DFT results

[PBEsol] Sc3As2Se (Immm, No. 71): volume = 19.8 Å³/atom
[HSE06] Cs3RbTeHI (I4mm, No. 107): highest zone-centre vibration of the computed cell = 607.7 cm⁻¹, energy of mixing from Cs4TeHI and Rb4TeHI in the I4mm structure = 17.91 meV/atom
[PBEsol] Sc3CoPd2 (P4/mmm, No. 123) (remark: without LO-TO splitting): highest zone-center phonon frequency = 278 cm-1
[PBEsol] HfCu (Pmma, No. 51), cell parameters taken from HfPd: density of states within about 0.2 eV of the Fermi level = 1.080 states/eV per atom, mean Fermi velocity = 2.801 10⁵ m/s, Drude plasma energy (mean over directions) = 4.353 eV, resistivity times mean free path, ρλ (mean over directions) = 10.24 10⁻¹⁶ Ω m²
[r²SCAN] Ni3In2Sb (P6/mmm): density = 8.569 g/cm³, mean distance to the nearest neighbour = 2.614 Å, lattice constant a = 5.184 Å, lattice constant c = 4.391 Å, mean distance from the Sb site to its 6 nearest neighbours = 2.592 Å
[PBEsol+D3(BJ)] ordered Mg0.5Zn0.5SnAs2 (I-4, No. 82): lowest optical phonon at the zone centre (negative if imaginary) = 52.29 cm⁻¹
[PBEsol] Sr2PdGa3 (P-6m2, No. 187): volume = 24.4 Å³/atom
[PBEsol] Zr2NbAuN (P4/mmm, No. 123): volume = 16.4 Å³/atom
[WC] SrTiN2 (I-42d, No. 122) (remark: doubtful: it includes the strain energy of another functional's geometry): formation energy = -1.42 eV/atom
[WC] Cu2In3 (P-3m1, No. 164): formation energy = 0.09 eV/atom
[r2SCAN+D3(BJ)] P2S (C2/m, No. 12) (remark: doubtful: two programs disagree under rVV10): lattice constant a = 10.81 Å, lattice constant c = 8.833 Å
[GW (G0W0@r2SCAN)] MnAl2Te4 (I-42m, No. 121), shear strain of +2.25% between the [001] and [110] directions: theoretical band gap = 2.44 eV